compound  symmetry  case  theory  remark  energy of substitution [eV]
LiZn2GaS4  #121  Al atom occupying a Zn lattice site (Al_{Zn}), 1 out of 8  HSE06 hybrid DFT  doubtful: it includes the strain energy of another functional's geometry  1.54
Mg3Sc4Cu  #123  Li atom occupying a Mg lattice site (Li_{Mg}) (13-fold site), 1 out of 12  r2SCAN meta-GGA  -  0.56
SrLaCuTe3  Cmcm  Mg substituting for Cu, 1 in 6  r²SCAN+SOC  doubtful: it includes the strain energy of another functional's geometry  -0.42
barium disilicide (BaSi2)  #191  W atom occupying a Si lattice site (W_{Si}), 1 out of 24  r2SCAN meta-GGA  doubtful  1.74
Ti4Pt4GeSi3  #121  As atom occupying a Si lattice site (As_{Si}) (site 2 of 2), 1 out of 6  MACE-MPA-0 (machine-learned potential)  -  0.67
Pd7Sn  #225  Al atom occupying a Sn lattice site (Al_{Sn}), 1 out of 4  MACE-MPA-0 (machine-learned potential)  -  -0.57
Ga2SeTe2  #9  As atom occupying a Se lattice site (As_{Se}), 1 out of 6  DFT (PBEsol)  -  1.47
Hf2Sn  #140  As atom occupying a Sn lattice site (As_{Sn}), 1 out of 8  revTPSS  doubtful: it includes the strain energy of another functional's geometry  -1.33
MgZrIn6  P4/mmm  Ag substituting for Mg, 1 in 4  DFT-LDA  doubtful: it includes the strain energy of another functional's geometry  0.61
Ba5Nb4O15  #164  Ir atom occupying a Nb lattice site (Ir_{Nb}) (6-fold site), 1 out of 4  r2SCAN meta-GGA  doubtful  8.22
arsenic triselenide (As2Se3)  #12  Na atom occupying an As lattice site (Na_{As}) (6-fold site), 1 out of 12  MS2  doubtful: it includes the strain energy of another functional's geometry  -0.46
Nb4ZnSi  P4/mcc  In substituting for Si, 1 in 4  rMS-RPBEl  doubtful: it includes the strain energy of another functional's geometry  3.09
GaAl3B2As6  #156  Sn atom occupying an As lattice site (Sn_{As}) (site 6 of 6), 1 out of 18  DFT (PBEsol)  -  1.76
4H-SnS2  P63mc  Be substituting for Sn, 1 in 8  r²SCAN+D3(BJ)  -  0.64
TiAl7  #10  Zr atom occupying a Ti lattice site (Zr_{Ti}), 1 out of 4  HSE06 hybrid DFT  -  -0.11
Co2PdSi2  #127  Bi atom occupying a Si lattice site (Bi_{Si}), 1 out of 12  MACE-MPA-0 (machine-learned potential)  -  3.28